r²SCAN+rVV10 gives monoclinic PtFeSe4 (C2/m, No. 12) a sizes of spin moments (with spin-orbit coupling, Fe) of 2.11 μB. r²SCAN+U+rVV10 gives triclinic VInTl2Cl6 (P-1, No. 2) a sizes of spin moments (with spin-orbit coupling, V) of 1.76 μB. r²SCAN+U gives hexagonal PuB3F12 (P63/m, No. 176) a sizes of spin moments (with spin-orbit coupling, Pu) of 4.37 μB and a net spin moment (with spin-orbit coupling) of 4.85 μB per formula unit. r²SCAN predicts that orthorhombic Hf2NiSrN4 (Cmcm, No. 63) has a sizes of spin moments (with spin-orbit coupling, Ni) of 1.10 μB. r²SCAN+U predicts that orthorhombic Pu2KCl7 (Cmmm, No. 65) has a sizes of spin moments (with spin-orbit coupling, Pu) of 4.54 μB. r²SCAN+rVV10 predicts that hexagonal YTe (yttrium monotelluride) (P-6m2, No. 187) has a sizes of spin moments (with spin-orbit coupling, Y) of 0.32 μB and a net spin moment (with spin-orbit coupling) of 0.82 μB per formula unit. r²SCAN+rVV10 gives monoclinic TiFeTe3 (P21/m, No. 11) a sizes of spin moments (with spin-orbit coupling, Fe) of 3.08 μB and a sizes of spin moments (with spin-orbit coupling, Ti) of 0.35 μB. r²SCAN+U gives orthorhombic NpFr2O3 (Cmc21, No. 36) a sizes of spin moments (with spin-orbit coupling, Np) of 2.22 μB and a net spin moment (with spin-orbit coupling) of 2.87 μB per formula unit. r²SCAN gives monoclinic Pt5Pd2Ni5 (C2/m, No. 12) a sizes of spin moments (with spin-orbit coupling, Ni) of 0.98 μB, a sizes of spin moments (with spin-orbit coupling, Pd) of 0.25 μB, a sizes of spin moments (with spin-orbit coupling, Pt) of 0.37 μB and a net spin moment (with spin-orbit coupling) of 6.80 μB per formula unit. r²SCAN gives α-VIr (Cmmm) a sizes of spin moments (with spin-orbit coupling, V) of 0.22 μB. r²SCAN+rVV10 gives MnCr2Te4 (Fd-3m) a sizes of spin moments (with spin-orbit coupling, Mn) of 4.27 μB, a sizes of spin moments (with spin-orbit coupling, Cr) of 3.28 μB and a net spin moment (with spin-orbit coupling) of 11.02 μB per formula unit. r²SCAN gives Tl2CuCdF6 (I4/mmm) a sizes of spin moments (with spin-orbit coupling, Cu) of 0.77 μB.